First-principles data

We ran DFT-r2SCAN on a Ru interstitial defect in alpha-alumina (charge -2) (remark: such values missed their lab check) and found that its initial-state O 1s core-level binding-energy shift relative to the perfect crystal (single atom 3.0 Å from the defect center, lower value of the 2 inequivalent sites at that distance) is -1.43 eV, its initial-state chemical shift of the oxygen 1s binding energy, referenced to the perfect lattice, for the atom with the higher value of 2 distinct kinds lying 3.0 Å from the centre of the defect is -1.36 eV, its initial-state ΔBE(O 1s) w.r.t. perfect crystal (one atom at r = 3.1 Å from defect center, 3rd highest value of 3 site types at this r) is -1.68 eV, its O 1s BE shift vs. defect-free bulk in the initial-state approximation (single atom 3.1 Å from the defect centre, 2nd highest in value of 3 environments at this distance) is -0.86 eV and its O 1s binding energy shift from the defect-free crystal in the initial-state approximation, for one atom 3.1 Å from the defect centre (highest value of 3 site types at this distance) is -0.69 eV.

When a N interstitial defect in monoclinic zirconia (charge +3) is calculated with DFT-r2SCAN (remark: such values missed their lab check), the initial-state O 1s core-level binding-energy shift relative to the perfect crystal (single atom 1.3 Å from the defect center, lower value of the 2 inequivalent sites at that distance) is 4.71 eV, the initial-state chemical shift of the oxygen 1s binding energy, referenced to the perfect lattice, for the atom with the higher value of 2 distinct kinds lying 1.3 Å from the centre of the defect is 5.00 eV, the ΔE$_{B}$(O 1s) w.r.t. perfect bulk (initial-state approx., 1 atom, 2.4 Å from defect center) is 0.49 eV, the initial-state O 1s core-level binding-energy shift relative to the perfect crystal (single atom 2.5 Å from the defect center, lower value of the 2 inequivalent sites at that distance) is 0.39 eV, the initial-state chemical shift of the oxygen 1s binding energy, referenced to the perfect lattice, for the atom with the higher value of 2 distinct kinds lying 2.5 Å from the centre of the defect is 0.53 eV and the ΔE$_{B}$(O 1s) w.r.t. perfect bulk (initial-state approx., 1 atom, 2.7 Å from defect center) is 0.62 eV.

We ran DFT-r2SCAN on a B–F defect pair (B$_\text{Si}$–F$_\text{O}$) in quartz (silica) (space group P3$_{2}$21, no. 154) (charge 0) (remark: such values missed their lab check) and found that its ΔE$_{B}$(O 1s) w.r.t. perfect bulk (initial-state approx., 1 atom, 3.2 Å from defect center) is -0.05 eV, its ΔE$_{B}$(Si 2p) relative to the perfect crystal (initial state, mean of 2 atoms 3.3 Å from the defect centre) is -0.02 eV, its ΔE$_{B}$(O 1s) w.r.t. perfect bulk (initial-state approx., 1 atom, 3.4 Å from defect center) is 0.19 eV, its ΔE$_{B}$(O 1s) w.r.t. perfect bulk (initial-state approx., 1 atom, 3.6 Å from defect center) is -0.08 eV, its initial-state O 1s core-level binding-energy shift relative to the perfect crystal (single atom 3.8 Å from the defect center, lower value of the 2 inequivalent sites at that distance) is -0.03 eV and its initial-state chemical shift of the oxygen 1s binding energy, referenced to the perfect lattice, for the atom with the higher value of 2 distinct kinds lying 3.8 Å from the centre of the defect is 0.13 eV.

When Si on Hf's site next to interstitial H in HfZrO4 (space group Pc) (polar orthorhombic phase, Hf and Zr in alternate (001) planes, charge +1) is calculated with DFT-r2SCAN (remark: such values missed their lab check), the ΔE$_{B}$(O 1s) w.r.t. perfect bulk (initial-state approx., 1 atom, 1.0 Å from defect center) is 1.35 eV, the ΔE$_{B}$(O 1s) w.r.t. perfect bulk (initial-state approx., 1 atom, 1.8 Å from defect center) is 0.01 eV, the ΔE$_{B}$(O 1s) w.r.t. perfect bulk (initial-state approx., 1 atom, 2.2 Å from defect center) is 0.07 eV, the ΔE$_{B}$(O 1s) w.r.t. perfect bulk (initial-state approx., 1 atom, 2.3 Å from defect center) is -0.40 eV, the ΔE$_{B}$(O 1s) relative to the perfect crystal (initial state, mean of 2 atoms 2.4 Å from the defect centre) is 0.22 eV and the ΔE$_{B}$(O 1s) w.r.t. perfect bulk (initial-state approx., 1 atom, 2.8 Å from defect center) is 0.39 eV.